Calculated properties

Calculations on the Sc_Al–Ge_Al center in w-aluminium nitride (charge +1, atom: Sc with 4 N at 2.03 to 2.08 Å, part of the defect) with HSE06 ΔSCF on r2SCAN geometries (remark: such values missed their lab check, which had only other elements) yield a core-level Sc 2p binding-energy shift (relative to Sc on Al's site at charge 0) of 0.59 eV.
Calculations on substitutional Ta on the Ni sublattice at the Σ9 (221)/[11̄0] STGB in CsCl-type NiAl (one solute atom per 0.74 nm²) with PBEsol (remark: not checked against measurements) yield a segregation energy from a substitutional site in bulk NiAl (negative if bound) (most stable site) of -1.29 eV.
With PBEsol, we obtain for the band of the bend of NH bonded to two Si (one mode per cell) at the reacting site before the step N-H* + SiMe3(NMe2) → N-SiMe3* + HNMe2 on NH₂/NH-terminated amorphous Si₃N₄ (4.3 NH₂/nm², 4.3 NH/nm²) (1.2 nm² cell) (remark: such values missed their lab check in r2SCAN+rVV10; one small patch, and a learned potential made the glass) a harmonic wavenumber of 951 cm-1.
With TASK on r2SCAN geometries, we obtain for P-substituted In₂O₃ (Ia-3, 3.12% of In atoms replaced, dopant density 9.5×10²⁰ cm⁻³) (periodic array of neutral dopants, site beside 6 O, at the undoped r2SCAN lattice, site symmetry 2, no spin-orbit coupling) (remark: not checked against measurements) a band velocity relative to the undoped band's (corrected for the array's band folding, at the Fermi surface) of 0.98, a spectral weight kept by the unfolded band (at the Fermi surface) of 88 %, a share of the band on P (at the Fermi surface) of 0.6 % and a share of the band on the replaced atom before doping (at the Fermi surface) of 1.7 %.
Calculations on one triplet O2 molecule in amorphous As2Se3 (at one cell's lowest site, centred 2.86 Å from the nearest atom of the undisturbed glass, closest contact O to Se 3.15 Å) with PBE0-D3(BJ) on r2SCAN+rVV10 geometries (remark: not checked against measurements; a learned potential made the glass; the search can miss sites where the gas takes an electron or reacts) yield a solution energy (from the free gas, negative if bound) of -0.09 eV.
With r2SCAN with semicore states, we obtain for an O atom (bonded to 1 In, 1 Ga and 1 Zn at 1.94 to 2.15 Å) in non-crystalline In–Ga–Zn oxide with [In]:[Ga]:[Zn] = 2:3:1 (defect-free, quenched sample 5) (remark: such values missed their lab check; a learned potential made the glass) a quadrupole coupling C_Q of ¹⁷O of 4.08 MHz.
With r2SCAN, we obtain for an In atom (with a share of the trapped electrons; neighbours O at 2.11, 2.14, 2.19 and 2.27 Å; nearest metal In at 2.87 Å; 4.05 Å from the defect) at interstitial H (charge -1; as a hydroxyl; nearest metals Zn at 2.5 Å, Zn at 2.6 Å, In at 2.7 Å, In at 2.7 Å and In at 2.8 Å) in amorphous indium-zinc oxide (5:1 In:Zn) (remark: not checked against measurements; a learned potential made the glass; it may ionize in a larger cell; metals trap two of the electrons, and in HSE06 such forms are almost never as stable as charge +1; without the cell's charged background, about 0.2 eV higher per unit of positive charge; with the core hole its sign may differ) an initial-state In 1s binding-energy shift (relative to its element's mean in the defect-free film) of 0.23 eV and an initial-state In 1s binding-energy shift (relative to the same atom without the defect) of 0.40 eV.
With PBE0-D3(BJ)/SMD//B3LYP-D4, we obtain for Si(NH₂)(OH)₂-NHSiH₃ + HO₂⁻ (O-O intact) in aqueous solution, Si-N bond cleavage (silicon nitride cluster model) (3 further explicit waters, etchant at 1 mol/L, associative path) (remark: this method missed its lab check) a Gibbs energy of the reactant complex relative to the separated reactants (25 °C) of -6.3 kJ/mol, a Gibbs energy of the first transition state relative to the separated reactants (Si-O forms, 25 °C) of 33.4 kJ/mol, a Gibbs energy of the first intermediate relative to the separated reactants (adduct, 25 °C) of 18.4 kJ/mol, a Gibbs energy of the second transition state relative to the separated reactants (H transfer, 25 °C) of 35.0 kJ/mol, a Gibbs energy of the second intermediate relative to the separated reactants (adduct, 25 °C) of 29.2 kJ/mol and a Gibbs energy of the third transition state relative to the separated reactants (Si-N breaks, 25 °C) of 34.0 kJ/mol.
With rev-vdW-DF2, we obtain for the bond scission of adsorbed IrF₂ that gives IrF* and F* on iridium (100) (remark: this method puts whole depositions too far uphill) a reaction energy (each species adsorbed separately) of -0.67 eV.
Calculations on Mo deposition on a Mo(111) substrate by thermal ALD with sequential exposures to (η5-C5H5)2MoH2 and O₂ (doses: 10 Pa for 2 s then 100 Pa for 10 s, with 5 s purges) with a mean-field microkinetic model on r2SCAN+rVV10//rev-vdW-DF2 (worse than guessing on published processes) (remark: this model missed its lab check; the growth of metal is probably false, as such processes give oxides; the precursor already loosens a ligand as it lands; the model has no sink for the precursor's carbon, so any that stays limits growth; no sign that the precursor is stable; saturation is unsure, as dense layers rebuild the surface) yield a highest temperature of the ALD window (scanned from 50 to 400 °C) of 400 °C.
Calculations on a Rhᵢ center in 4H-carborundum (4H polytype, charge +2, spin 1/2, about Cs symmetry, nucleus: Si with 4 C at 1.87 to 1.90 Å, 4.02 Å from the atom with the most spin, mean of 2 alike) with HSE06 yield a net spin on the atom (in its Voronoi cell) of 0.006 electrons, a net s spin on the atom (in its PAW sphere) of 0.002 electrons and a net p spin on the atom (in its PAW sphere) of 0.004 electrons.
Calculations on Si replacing Al near the interface of an amorphous Al₂O₃ layer on amorphous InGaZn₄O₇ (5.2 Å into the amorphous Al2O3 from interface 1, at a site bonded to 4 O, Fermi level at the VBM of amorphous InGaZn4O7, against Si and fcc Al) with r2SCAN (remark: one site in one model; not checked against measurements) yield a formation energy (charge +1) of -0.45 eV.